| crystal | symmetry | functional | K0 [GPa] |
|---|---|---|---|
| magnesium scandium nitride Mg4Sc2N | I4/mmm, no. 139 | r2SCAN meta-GGA | 59 |
| Zr2TiRh3 | Immm | PET-OMat-S (machine-learned potential) | 165 |